[r²SCAN+D3(BJ)] cubic CaNaP in F-43m: formation energy = -1.02 eV/atom
[r²SCAN+rVV10] monoclinic SnZrO4 in C2/c: formation energy = -2.82 eV/atom
[DFT-PBEsol] trigonal Ni7Pt4Ir in P-3m1: formation energy = 0.00 eV/atom
[r²SCAN+rVV10] cubic RuLa4Mg in F-43m (remark: doubtful: it includes the strain energy of another functional's geometry): formation energy = -0.22 eV/atom
[optB88-vdW] tetragonal Rh2Ir in I4_1/amd (remark: doubtful: it includes the strain energy of another functional's geometry): formation energy = 0.00 eV/atom
[PET-OMat-S (machine-learned potential)] monoclinic ordered CoSi0.75Ge0.25 in Cm: formation energy = -0.41 eV/atom
[BEEF-vdW] orthorhombic ordered HfAl0.5Ga2.5 in Cmmm: formation energy = -0.33 eV/atom
[N12] rhombohedral Co9Y2Lu in R-3m (remark: doubtful: it includes the strain energy of another functional's geometry): formation energy = -0.15 eV/atom
[AM05] monoclinic Rb2TeBr2Cl2I2 in C2/m (remark: doubtful: it includes the strain energy of another functional's geometry): formation energy = -1.07 eV/atom
[r²SCAN+D3(BJ)] monoclinic Bi4TeSeS in P2_1/m: formation energy = -0.28 eV/atom
[DFT-HSE06] orthorhombic SnAuScS4 in Imma: formation energy = -0.93 eV/atom
[DFT-r2SCAN] rhombohedral Co4Ir3 in R-3m: formation energy = 0.07 eV/atom
[DFT-r2SCAN] La4PtSeS2 in Imma: formation energy = -2.07 eV/atom
[PET-OMat-S (machine-learned potential)] orthorhombic VTaSi in Pnma: formation energy = -0.62 eV/atom
[SevenNet-0 (machine-learned potential)] trigonal Sn2SrSe3 in P-3m1: formation energy = -0.96 eV/atom
[r²SCAN+rVV10] orthorhombic ReMoS4 in Pmmn (remark: doubtful: it includes the strain energy of another functional's geometry): formation energy = -0.74 eV/atom